YSe in Fm$\bar{3}$m, constrained to the YTe lattice
functional: PBEsol
calculated bandgap energy: 0.00 eV